Calculated properties

Crystal & Symmetry & Case & Theory & Result \\
\hline
Al$_{2}$B$_{2}$AsP$_{3}$ & Pm, monoclinic & - & r2SCAN-L & energy of formation -0.32 eV/atom \\
NaGaSe2 & R-3m & - & vdW-DF-C09 & energy of formation -0.82 eV/atom \\
3R-NbSe$_{2}$ & R3m, rhombohedral & - & rVV10 & density of states within about 0.2 eV of the Fermi level 0.995 states/eV per atom; mean Fermi velocity 2.235 10⁵ m/s \\
Pd$_{3}$CuIn$_{2}$ & P4/mmm, tetragonal & - & HSE & bulk modulus 133 GPa \\
CaCu4Zn2 & I4/mmm & - & r2SCAN+SOC & density of states within about 0.2 eV of the Fermi level 0.336 states/eV per atom \\
ZrGa7 & Fm-3m & - & GGA-PBEsol & bulk modulus 81 GPa \\
Zr$_{5}$TaPd$_{2}$Zn$_{4}$ & I4/mmm, tetragonal & - & r²SCAN & density 8.560 g/cm³; mean distance to the nearest neighbour 2.827 Å; lattice constant a 4.897 Å; lattice constant c 17.98 Å; mean distance from Zr to its 8 nearest neighbours 2.873 Å; mean distance from Ta to its 8 nearest neighbours 2.828 Å \\
LiScNiSi & F$\bar{4}$3m, cubic & +2.4% (001) biaxial strain, out-of-plane dimension fixed & HSE & computed band gap 0.83 eV \\
Cs$_{4}$Cu$_{2}$AuAg & Pmm2, orthorhombic & - & GGA-PBEsol & highest zone-centre vibration of the computed cell 230.5 cm⁻¹ \\
ordered In$_{0.5}$Ga$_{0.5}$As$_{0.25}$Sb$_{0.75}$ & Pmm2, orthorhombic & +2% (100) biaxial strain, out-of-plane dimension fixed & r²SCAN & mean distance to the nearest neighbour 2.690 Å; shortest distance from Ga to its first shell of neighbours 2.582 Å; longest distance from Ga to its first shell of neighbours 2.711 Å \\
BaAu3B2 & P6/mmm & - & r²SCAN & density of states within about 0.2 eV of the Fermi level 0.362 states/eV per atom; Drude plasma energy (mean over directions) 5.513 eV; Drude plasma energy (in the basal plane) 5.066 eV; Drude plasma energy (along c) 6.313 eV; resistivity times mean free path, ρλ (mean over directions) 12.34 10⁻¹⁶ Ω m²; resistivity times mean free path, ρλ (in the basal plane) 13.60 10⁻¹⁶ Ω m² \\
Y$_{2}$PtAu & Fm$\bar{3}$m, cubic & - & mBEEF & volume 21.9 Å³/atom \\